DFT results

Q: What does r²SCAN+rVV10 give for an O atom (in C4H10AlO; bonded to C and Al; accepting an H bond from O) of the adsorbed product of the step O-H* + AlMe2(OiPr) → O-AlMe(OiPr)* + CH4 on (101) surface of α-cristobalite SiO2 with a single-silanol density of 4.9 nm⁻² (at a coverage of 0.61/nm²) (remark: the product may have lower forms)?
A: The bond length O-C is 1.43 Å, the bond length O-Al is 1.74 Å, the hydrogen-bond length from H to its acceptor (accepted from O) is 1.59 Å and the height above the adsorbate-free surface's top heavy atom is 1.2 Å.

Task: estimate the rev-vdW-DF2 result for the reaction acac* → CH3C(O)CHC(CH2)O* + H* on Al/Sc-terminated Al3Sc(111) (acac: acetylacetonate) (remark: not checked against measurements).
Answer: reaction energy (each species adsorbed separately) -0.06 eV

Q: What does G₀W₀@r²SCAN + r²SCAN relaxation energies give for Mo on Zn's site in wurtzite ZnO (space group P63mc) (remark: less sure for a partly filled d or f shell; an unsure finite-size correction; the host's gap may be too narrow; not converged with the cell's size; not checked against measurements)?
A: The transition level above valence band (+4/+3) is 0.62 eV.

Q: What does LAK on r²SCAN geometries give for an H atom (neighbours Ga at 1.64 Å (which has 3 O), Ga at 1.83 Å (4 O); nearest O at 2.60 and 2.64 Å) at an O vacancy holding one H (charge 0; as H on metal; the missing O was bonded to 1 In and 2 Ga; nearest metals Ga at 1.9 Å, Ga at 1.9 Å, Zn at 3.0 Å, Ga at 3.1 Å and Ga at 3.2 Å) in a-InGaZnO (In:Ga:Zn = 1:2:1) (remark: not checked against measurements; a learned potential made the glass; this form is never the stable one in HSE06)?
A: The isotropic ¹H hyperfine coupling is 6.7 MHz, the principal ¹H hyperfine value (smallest in size) is 6.0 MHz, the principal ¹H hyperfine value (middle in size) is 6.2 MHz and the principal ¹H hyperfine value (largest in size) is 7.9 MHz.

Q: What does HSE give for the (Vac_O–Vac_O) defect complex in InGaZnO4 (space group P2/m) (cation-ordered structure, O site coordinated by 2 Ga + 2 Zn (mean distance 1.99 Å) and O site coordinated by 2 Ga + 2 Zn (mean distance 1.99 Å), total magnetic moment 1 μB for q = +1 and 0 μB for q = 0, metastable configuration at q = +1) (remark: one charge is never the lowest (negative U); such energies were too low in their lab check)?
A: The vertical photoionization energy (electron release from charge 0) is 1.83 eV and the vertical emission energy if radiative (hole capture at charge 0) is 1.19 eV.

Task: estimate the HSE06 on r²SCAN+rVV10 geometries result for a t-Hf0.5Zr0.5O2 (110) slab in vacuum (P42/nmc, 6 cation layers) (indexed on a 3.6 × 3.6 × 5.2 Å cell, Hf and Zr in alternate planes, 1×2 cell, bare, held to its symmetry) (remark: not checked against measurements; keeps its phase only while its symmetry is held; the k-mesh can miss a band edge).
Answer: ionisation energy (mean of both faces) 8.83 eV, electron affinity (mean of both faces) 3.60 eV and theoretical band gap (counting any surface states) 5.23 eV

Task: estimate the ωB97M-V//ωB97X-D3(BJ) result for gaseous GaMe2(acac) (name: (acetylacetonato)dimethylgallium).
Answer: C 2p share of the extra electron's orbital in the relaxed anion 64 %, O 2p share of the extra electron's orbital in the relaxed anion 22 %, H 1s share of the extra electron's orbital in the relaxed anion 9 %, share of the extra electron's orbital in the relaxed anion that lies outside the free atoms' occupied shells 5 % and root-mean-square radius of the extra electron's orbital in the relaxed anion 2.1 Å

Q: What does rev-vdW-DF2 give for bond scission in adsorbed AlH2(N(CH3)3) yielding the adsorbates AlH2 and N(CH3)3 on the Ru(0001) facet?
A: The Al-N distance in the transition state (breaking bond) is 3.21 Å, the magnitude of the transition state's imaginary frequency (rigid slab) is 93 cm-1, the net Bader charge on the adsorbate in the transition state is 0.78 e and the zero-point correction to the forward barrier is -0.08 eV.

Q: What does LAK on r²SCAN geometries give for an O atom (neighbours Zn at 1.92 Å (which has 4 O), Ga at 1.94 Å (5 O), In at 2.19 Å (5 O), In at 2.35 Å (6 O); 3.21 Å from the defect) at an O vacancy (charge +2; the missing O was bonded to 1 Ga and 2 Zn; nearest metals Zn at 2.4 Å, Ga at 2.5 Å, Zn at 2.7 Å, Zn at 3.0 Å and Zn at 3.4 Å) in a-InGaZnO (In:Ga:Zn = 5:1:3) (remark: such values missed their lab check; a learned potential made the glass; includes a lasting rearrangement of the glass)?
A: The quadrupole coupling C_Q of ¹⁷O is -1.86 MHz and the field-gradient asymmetry η is 0.23.

Q: What does RPBE on rescaled r²SCAN geometries give for a self-supporting film (orientation (100), thickness 0.77 nm) of NiSi (space group Pnma) (12 atomic layers, Si termination top and bottom, bulk-truncated d_12(Si–Ni) = 0.87 Å, ordered O adatoms (5.4 nm⁻²) on the top face only)?
A: The density of states at the Fermi level (per atom of the conductor) is 0.405 states/(eV atom).

Task: estimate the r²SCAN+rVV10 result for an N atom (bonded to H, C and N) of intact adsorbed benzotriazole on clean Ir(111) surface (at a coverage of 0.98/nm²).
Answer: bond length N-H 1.02 Å, bond length N-C 1.39 Å, bond length N-N 1.40 Å and height above the adsorbate-free surface's top heavy atom 2.6 Å

Q: What does HSE06-D3//r²SCAN+rVV10 give for AlCl3 on a Ge(100)-(2×1) slab whose dimer atoms each carry one H (associative (non-dissociative) adsorption at 0.78 nm⁻²) (remark: not checked against measurements; counts from the monomer, though the vapour can be largely dimers)?
A: The adsorption energy (negative if bound) is -1.05 eV.